Calculated properties

Calculations on Hf on Si's site near the interface of pseudomorphic Si0.75Ge0.25 on Si(001) (2.1 Å into the Si0.75Ge0.25 from interface 1, at a site bonded to 4 Si, Fermi level at the VBM of Si0.75Ge0.25, against hcp Hf and Si) with hybrid DFT (HSE06) (remark: one site in one model; a hybrid's energy for a metal is a doubtful reference; not checked against measurements) yield a formation energy (charge 0) of 2.50 eV.
Calculations on Ti(CH2)(CH3) on Si/Ti-terminated Ti5Si3(0001) with rev-vdW-DF2 (remark: this method missed its lab check; the program warned about an electronic state; some starts fell apart, so it may be short-lived) yield a formation energy (against Ti(s), CH4(g) and H2(g)) of 0.05 eV.
Calculations on Hf on Si's site near the interface of monoclinic HfO2(001) on amorphous SiO2 (6.3 Å into the amorphous SiO2 from interface 2, at a site bonded to 4 O, Fermi level at the VBM of monoclinic HfO2, against hcp Hf and Si) with DFT (r2SCAN) (remark: one site in one model; not checked against measurements) yield a formation energy (charge 0) of -0.87 eV.
With RPBE//rev-vdW-DF2, we obtain for Si-terminated HfSi(210) (lattice constants b < c < a) with adsorbed SiClOCH3 (remark: the same calculation in rev-vdW-DF2 missed its lab check) a formation energy (against CH4(g), H2O(g), SiH4(g), HCl(g) and H2(g)) of -0.33 eV.